Simulation summary

[r2SCAN] InGaZnO4 (amorphous, low density, 4.75 g/cm³), O atom (bonded to 2 In and 1 Ga; 2.97 Å from the defect) at interstitial H (charge -1; as a hydroxyl; nearest metals Ga at 2.3 Å, Zn at 2.4 Å, In at 2.6 Å, Zn at 2.9 Å and In at 3.0 Å) (remark: such values missed their lab check; a learned potential made the glass; metals trap two of the electrons, and in HSE06 such forms are almost never as stable as charge +1): quadrupole coupling C_Q of ¹⁷O = 6.17 MHz, field-gradient asymmetry η = 0.34